We ran PBEsol on CdZrO3 in R3c, #161 (-3% uniaxial strain along [1-100]) and found that its average lateral strain is 1.150 %.

When Si2CGe in P3m1 (-0.75% uniaxial strain along [0001]) is calculated with PBE, the average lateral strain is 0.371 %.